| Compound | Case | Theory | Remark | Activation barrier relative to the adsorbed state [eV] | Apparent activation energy relative to the separated reactants [eV] |
|---|---|---|---|---|---|
| amorphous SiO2 with 4.1 OH per nm² | reaction O-H* + SiH3(NSi2H6) → O-SiH3* + disilazane, 1.45 nm² cell | ωB97M-V//r2SCAN+rVV10 | r2SCAN+rVV10 missed its lab check on barriers; one patch of a glass that a learned potential made; the slab has a lower form | 0.72 | -0.07 |